PBE predicts that hP12-tungsten diboride ((10-10) in-plane biaxial strain of +1%, no out-of-plane cell relaxation) has a mean NN distance of 1.948 Å, a shortest B nearest-neighbour distance of 1.744 Å and a distance from boron to the furthest atom in its first coordination sphere of 1.868 Å.
r2SCAN gives ScGaAl2As4 (I4/mmm) (on the lattice of ScInAl2As4) a mean NN distance of 2.698 Å and a mean distance d_avg of the 6 nearest atoms from the Ga site of 2.701 Å.
PBEsol predicts that CoPdO2 (R-3m) (on the lattice of CoNiO2) has a mean NN distance of 1.982 Å and a mean distance d_avg of the 6 nearest atoms from the Pd site of 2.291 Å.
PBE+D3(BJ) predicts that Ag2Ga2SSe3 (P3m1, #156) (in the In2Ga2SSe3 lattice) has a mean NN distance of 2.474 Å and a mean distance d_avg of the 4 nearest atoms from the Ag site of 2.578 Å.
r2SCAN+D3(BJ) predicts that NbS7SeW3 (P3m1, #156) (ε = +1.6% along [11-20], all other strain components zero) has a mean NN distance of 2.430 Å, a shortest S nearest-neighbour distance of 2.406 Å and a distance from sulfur to the furthest atom in its first coordination sphere of 2.454 Å.
PBE+D3(BJ) gives BrMg2P (R3m, #160) (in the Mg2PI lattice) a mean NN distance of 2.510 Å and a mean distance d_avg of the 3 nearest atoms from the Br site of 2.775 Å.
PBEsol gives ordered Cd0.5Hg0.5O (P4/mmm, #123) (ε = +2.25% along [100], all other strain components zero) a mean NN distance of 2.386 Å, a shortest Cd nearest-neighbour distance of 2.386 Å and a distance from cadmium to the furthest atom in its first coordination sphere of 2.421 Å.
PBEsol predicts that As2Cd2Sr (P-3m1, #164) (in the BaCd2As2 lattice) has a mean NN distance of 2.848 Å and a mean distance d_avg of the 6 nearest atoms from the Sr site of 3.250 Å.